{"formula": "a-SiO₂ terminated by OH at an areal density of 4.1 nm⁻²", "case": "band of the antisymmetric C-H stretch of CH3 bonded to C (4 modes per cell) at the reacting site after the step O-H* + SiMe3(NEt2) → O-SiMe2(NEt2)* + CH4, cell area 1.5 nm²", "xc": "rev-vdW-DF2", "remark": "such values missed their lab check in r2SCAN+rVV10; one small patch, and a learned potential made the glass; the product may have lower forms", "intensity-weighted band centre (harmonic) [cm⁻¹]": 3016}